Calculated properties

With r2SCAN+U, we obtain for InPtFeO5 [P2/m, No. 10] a ΔHf of -1.36 eV per atom.
Calculations on Nb11MnO12 [I4/mmm, No. 139] with r2SCAN yield a ΔHf of -2.18 eV per atom.
Calculations on SiO2 [C2, No. 5] with r2SCAN+rVV10 yield a ΔHf of -3.02 eV per atom. Experimentally, SiO2 (alpha, P3121) has a formation enthalpy of -910.94 kJ/mol (298 K).
With r2SCAN+U+rVV10, we obtain for ScFeSb2O6 [P2_1/c, No. 14] a ΔHf of -2.13 eV per atom.
Calculations on ZrLa3N4 [I4_1/acd, No. 142] with r2SCAN yield a ΔHf of -1.62 eV per atom.
With r2SCAN+rVV10, we obtain for Sc2Ni2Te5 [P4/mmm, No. 123] a ΔHf of -0.64 eV per atom.
With r2SCANh, we obtain for CuAuS2 [C2/m] a ΔHf of -0.14 eV per atom.
Calculations on Pt2Se [P-1, No. 2] with r2SCAN+rVV10 yield a ΔHf of -0.25 eV per atom.
Calculations on InW3 [P2_1/m, No. 11] with r2SCAN yield a ΔHf of 0.03 eV per atom.
Calculations on chalcopyrite MgGeP2 with r2SCAN yield a ΔHf of -0.40 eV per atom.
Calculations on Be2SiO4 [Pmn2_1, No. 31] with r2SCAN yield a ΔHf of -2.93 eV per atom. When Be2SiO4 (R-3) is measured, the formation enthalpy is -2144.3 kJ/mol (298 K).
With r2SCAN+rVV10, we obtain for Mo6SrSe6 [P-6, No. 174] a ΔHf of -0.80 eV per atom.
Calculations on BaTe [Pm-3m] with r2SCAN+rVV10 yield a ΔHf of -1.97 eV per atom. In experiments on BaTe (NaCl type (B1), Fm-3m), the formation enthalpy is -266 kJ/mol (298 K).
Calculations on Ag5PO4 [P-1, No. 2] with r2SCAN+rVV10 yield a ΔHf of -0.98 eV per atom.
With r2SCAN, we obtain for BaMg2In2N4 [P4/m] a ΔHf of -0.58 eV per atom.
With r2SCAN, we obtain for CuC [Immm, No. 71] (spin-restricted) a ΔHf of 0.80 eV per atom.
Calculations on orthorhombic perovskite RuGdO3 with r2SCAN yield a ΔHf of -2.38 eV per atom.
With r2SCAN, we obtain for Ga5C [I-4m2, No. 119] a ΔHf of 0.42 eV per atom.
Calculations on Ru7C [R-3m, No. 166] (spin-restricted) with r2SCAN yield a ΔHf of 0.07 eV per atom.
Calculations on HfFeNiO5 [P2_1/c, No. 14] with r2SCAN+U yield a ΔHf of -2.25 eV per atom.
With r2SCAN, we obtain for Cr7Ge [P4/mmm] a ΔHf of 0.07 eV per atom.
Calculations on RhMo4B4 [C2/m, No. 12] with r2SCAN yield a ΔHf of -0.46 eV per atom.
Calculations on NbMoSn2 [Pmma] with r2SCAN yield a ΔHf of 0.00 eV per atom.
With r2SCAN, we obtain for ZnCuO2 [C2/m, No. 12] a ΔHf of -1.11 eV per atom.